Formula; Functional; Remark; Minimum adsorbate–surface Si–Ru distance [Å]; Minimum adsorbate–surface H–Ru distance [Å]; d(F–Si) in the adsorbate [Å]
SiHF adsorbed on Ru(0001); rev-vdW-DF2; "a bond is so stretched that an adsorbate may be little more than its pieces; some starts fell apart, so it may be short-lived"; 2.36; 1.68; 1.60